Simulation summary

Task: estimate the DFT-HSE06 result for the Ru-Cu-Al compound RuCuAl$_{4}$ (space group No. 125).
Answer: computed band gap E$_{g}$ 0.00 eV

Q: What does DFT-PBEsol give for the (0001) face of Pt-Au-Ag compound PtAu$_{8}$Ag$_{6}$ (space group No. 148) (11.6 Å thin film)?
A: The computed band gap E$_{g}$ is 0.00 eV.